{"compound": "reaction MoO2Cl2* + Si* → MoO2Cl* + SiCl* on Mo(110) precovered with 16.9 Si per nm²", "system": "supercell area of 1.12 nm²", "method": "r2SCAN+rVV10//rev-vdW-DF2", "remark": "the same calculation in rev-vdW-DF2 missed its lab check on clean surfaces' barriers; the clean surface's value is doubtful", "energy of the transition state less that on the clean surface, both relative to the gas [eV]": 4.34}
{"compound": "the reaction Rh(C2H4)2(acac)* → Rh(C2H4)2* + acac* on Rh(211) precovered with 11.2 B per nm²", "system": "1.78 nm² cell, acac: acetylacetonate", "method": "RPBE//rev-vdW-DF2", "remark": "DFT didn't follow the whole path; it binds differently on the clean surface", "energy of the transition state less that on the clean surface, both relative to the gas [eV]": 0.63}